Simulation summary

[ωB97X-D3(BJ)] the product complex of the gas-phase ligand exchange Pt(MeCp)(CH3)3 + AlH3 → PtH(CH3)3 + AlH2(MeCp), singlet: C-Al Mayer bond order (additional bond between the two reactants) = 0.83, total Hirshfeld charge on the first reactant's atoms = -0.05 e
[transition-state theory on HSE06-D3(BJ)//r2SCAN+rVV10] Ge(100)-(2×1), with one H on each dimer atom, etch step (*Ge)2(*GeH)GeH + HCl(g) → (*Ge)(*GeH)GeHCl + *GeH (HCl breaking the Ge-Ge back bond), 1.28 nm² cell (remark: r2SCAN+rVV10 missed its lab check on barriers; a lower path may exist): log10 of the rate of crossing the barrier in s⁻¹ (from the gas at 1 Torr, per free site, 25 °C) = -17.2, log10 of the rate of crossing the barrier in s⁻¹ (from the gas at 1 Torr, per free site, 250 °C) = -8.4, log10 of the rate of crossing the barrier in s⁻¹ (from the gas at 1 Torr, per free site, 600 °C) = -3.6, log10 of the rate constant of crossing the barrier in s⁻¹ (from the adsorbed state, 25 °C) = -11.9, log10 of the rate constant of crossing the barrier in s⁻¹ (from the adsorbed state, 250 °C) = -1.6
[r2SCAN+rVV10] Rh(111) with adsorbed RuO4 and no other surface species or termination layer, adsorbed without dissociation, 1.01/nm² (remark: partly dissociated, with a bond stretched by over 18%; at best metastable, as a reacted form is lower in r2SCAN+rVV10): deformation energy of the surface = 0.47 eV, deformation energy of the adsorbate = 7.23 eV, interaction energy of the deformed adsorbate and surface = -11.26 eV, nonlocal dispersion term of the adsorption energy = -0.59 eV, zero-point energy change on adsorption = -0.03 eV, highest harmonic wavenumber of the adsorbate = 969 cm-1
[ωB97M-V//ωB97X-D3(BJ)] gaseous YCl3(C2H4), name: trichloro(ethylene)yttrium: change in the anion's energy on relaxing from the neutral's geometry = -0.89 eV